amorphous InGaZnO4 of low density (5.24 g/cm³), O atom (bonded to 1 In, 1 Ga and 1 Zn; 3.69 Å from the defect) at an O vacancy (charge +2; the missing O was bonded to 1 Ga and 2 Zn; nearest metals Zn at 2.1 Å, Zn at 3.1 Å, Zn at 3.3 Å, Zn at 3.4 Å and In at 3.4 Å) by HSE06 on r²SCAN geometries (remark: such values missed their lab check; a learned potential made the glass; includes a lasting rearrangement of the glass) -> quadrupole coupling C_Q of ¹⁷O 4.73 MHz